Computed values

Cu2CdGeTe2S2 in C2
functional: a calculation of effective masses (r2SCAN on HSE06's structure, without spin-orbit coupling)
minimum directional electron effective mass: 0.10 m_e
electron effective mass in the heaviest direction: 0.13 m_e
electron DOS mass: 0.10 m_e
vertical energy gap from the conduction band edge to the next band up: 1.41 eV
closest approach in energy of the next band to the lowest conduction band in the vicinity of the CBM: 1.32 eV
absolute CBM offset between spin channels: 0.00 eV